## amorphous HfO2 with 6.7 OH per nm², N atom (bonded to 2 H and C, and to Hf of the surface; donating an H bond to O) of intact adsorbed aniline, coverage 0.84 per nm²
PBEsol ΔSCF on r²SCAN+rVV10 geometries results
remark: its lab check passed, but had no case like this; one small patch, and a learned potential made the glass
N 1s binding energy (referenced to the vacuum level of the adsorbate-free surface, calibrated to one measured line): 404.29 eV

## amorphous In-Ga oxide (In:Ga = 2:1), O atom (bonded to 2 In and 1 Ga; 1.59 Å from the defect) at an O vacancy holding two H (charge +2; as one H on metal and a hydroxyl; the missing O was bonded to 4 In; nearest metals In at 2.1 Å, In at 2.2 Å, In at 2.3 Å, In at 2.6 Å and In at 3.6 Å)
LAK on r²SCAN geometries results
remark: such values missed their lab check; a learned potential made the glass
C_Q (e²qQ/h) of ¹⁷O: -2.77 MHz

## amorphous Si$_{3}$N$_{4}$ (NH$_{2}$: 4.3 nm⁻², NH: 4.3 nm⁻²), O atom (bonded to O, and to Si of the surface) of intact adsorbed O3, coverage 0.86 per nm²
r²SCAN on r²SCAN+rVV10 geometries results
remark: one small patch, and a learned potential made the glass; the surface is metastable, as it has a lower form; at best metastable, as a reacted form is lower
atoms-in-molecules (AIM) charge on O in the ground state: -0.69 e

## Mo(OH) on Mo(111)
r²SCAN+rVV10//rev-vdW-DF2 results
remark: the same calculation in rev-vdW-DF2 missed its lab check
energy of formation from Mo(s), H$_{2}$O(g) and H$_{2}$(g): -1.54 eV

## TiO$_{2}$:Ga,Li (rutile, 2 Ga_Ti + 2 Li_i in 8 f.u.), lowest arrangement found, stress-free, space group C2, the ideal rutile cell's axes a ≤ b, single domain at 0 K and fixed strain
DFT (PBEsol) results
remark: the same calculation in r2SCAN+rVV10 missed its lab check; functionals give different forms of the rutile cell; undoped rutile TiO2 comes out much too soft
smallest principal value of the zero-frequency dielectric tensor: 11.8
intermediate principal component of the diagonalized static dielectric tensor: 37.8
largest eigenvalue of the static dielectric tensor: 46.9

## N/Ti-terminated TiN(100) with adsorbed CHNH$_{2}$
rev-vdW-DF2 results
adsorbate net charge from Bader charge analysis: -0.12 e
ΔΦ$_{ads}$ at an area of 1.07 nm² per adsorbate: -0.33 eV
highest-frequency harmonic mode of the adsorbate: 3422 cm-1

## MoNi3 in Pmmn, axes a < c < b
r²SCAN + Boltzmann transport with electron-phonon scattering results
remark: this method missed its lab check
ρ$_{ph}$ along the a axis at 295 K: 46.2 μΩ·cm
electron-phonon resistivity at 295 K along [010]: 9.87 μΩ·cm
c-axis phonon-limited resistivity at 295 K: 60.4 μΩ·cm
phonon-limited electrical resistivity at 295 K from the direction-averaged conductivity: 21.5 μΩ·cm
electron mean free path λ at 295 K, from the ρλ product and the phonon-limited resistivity: 4.70 nm

## SiMe3Cl adsorbed on fluorinated β-Ga2O3(010), with 2.9 terminal F and 8.7 bridging F per nm², coverage 0.73 per nm², intact
HSE06-D3//r²SCAN+rVV10 results
remark: not checked against measurements; the surface is metastable, as it has a lower form; at best metastable, as a reacted form is lower in r2SCAN+rVV10
adsorption energy (negative if bound): -1.00 eV

## 2H-WS2 in P63/mmc, vacancy of S next to interstitial H, 2H polytype, at the measured lattice, charge +1, C3v symmetry, local vibrational mode: the highest of 2
DFT (r2SCAN) results
fraction of the mode's kinetic energy localized on the defect's H atom: 0.99
vibration angle of the defect's H atom with respect to the c-axis: 1 °

## (111)-oriented silicon in which every top surface atom carries one H atom, etch step (*Si)Ge(OH)3 + HF(g) → *SiH + GeF(OH)3(g) (HF breaking the last Ge-Si back bond), 1.15 nm² cell
HSE06-D3(BJ)//r²SCAN+rVV10 results
remark: its k-points omit Γ, so the gap may be too wide
calculated E$_{gap}$ (thin slab, incl. surface states, before reaction): 1.85 eV
highest occupied level of the slab relative to the vacuum level before reaction: -5.44 eV
energy of the lowest unoccupied state of the initial slab, referenced to vacuum: -3.59 eV
calculated energy gap E$_{g}$ of the thin slab with its surface states at the transition state: 1.86 eV
calculated electronic gap of the thin product slab (surface states included, no gas-phase products present): 1.85 eV
E$_{HOMO}$ of the reacted slab (E$_{vac}$ = 0, any gas product removed): -5.27 eV

## self-trapped-hole peroxide state (q = +2) in amorphous InGaZnO$_{4}$, on atoms within a few Å of an O site at the top of the valence band, originally bonded to Ga at 1.87 Å, Zn at 1.94 Å, Zn at 2.07 Å, Fermi level at the conduction band minimum, against the perfect film
HISS results
remark: a learned potential made the glass; not checked against measurements, and a related check on crystals missed; one site in one model
formation energy in charge state +2: 3.88 eV

## five-coordinate site of α-AlF$_{3}$(01$\bar{1}$2), ligand transfer F* + Si(CH3)4 → CH3* + SiF(CH3)3, which hands CH3 to a top Al atom (originally bonded to 5 F), 1.92 nm² cell
RPBE//r²SCAN+rVV10 results
remark: r2SCAN+rVV10 missed its lab check on barriers
forward activation barrier starting from the adsorbed reactant: 1.32 eV
transition-state energy relative to the separated reactants: 1.45 eV
backward barrier from the adsorbed product state: 0.70 eV
overall energy barrier, desorption included (largest energy rise from any state to any later state): 1.45 eV

## bare (110) surface of rutile TiO$_{2}$, reaction Ti(acac)2* + Hacac(g) → Ti(acac)3* + H* (on O) at a top Ti atom (originally bonded to 5 O), 1.15 nm² cell
ωB97M-V//r²SCAN+rVV10 results
remark: not checked against measurements; a state may be metastable; crowded by its periodic images; sensitive to the slab's thickness
energy change on ligand uptake: -1.47 eV

## Br substituting for one Sc atom at a depth of 2.6 Å in Al/Sc-terminated Al$_{3}$Sc(111), Br relaxes off the site
RPBE on rescaled rev-vdW-DF2 geometries results
remark: the same calculation in rev-vdW-DF2 missed its lab check on pure metals
E$_{sub}$ (Br from HBr(g) − ½H$_{2}$(g), Sc to Sc(s)): 3.53 eV
seg. energy (ref. like site at depth 4.9 Å, negative favors this site): -1.36 eV

## CuAu-type GaInAs$_{2}$, arsenic antisite on the gallium site (As$_\text{Ga}$), an ordered alloy, in its lowest form at each charge
DFT (r2SCAN) results
remark: not checked against measurements
lowest principal value of the elastic dipole tensor for q = +2, E$_{F}$ = E$_{VBM}$ (positive = expansive): 0.6 eV
middle of the three eigenvalues of the elastic dipole P, charge state q = +2, Fermi level pinned at the VBM, P > 0 for expansion: 5.4 eV
largest elastic dipole eigenvalue at charge +2, Fermi energy at the valence-band maximum (positive if the lattice expands): 5.4 eV

## bixbyite indium sesquioxide in Ia$\bar{3}$, oxygen-site nitrogen (N$_\text{O}$), charge +3, 2 unpaired electrons, N relaxed off the site, no free-carrier scattering, 1e20 defects/cm³
HSE06 (partly with r²SCAN force constants) + T-matrix and Boltzmann transport results
remark: the same calculation in r2SCAN missed its lab check on dopants that give free carriers; the defect's scattering is probably a little low; leaves out scattering by the defect's spin or reorientation; rough, as an atom is too loosely held to be harmonic
lattice thermal conductivity at 300 K with defect scattering from force-constant changes only: 8.26 W/mK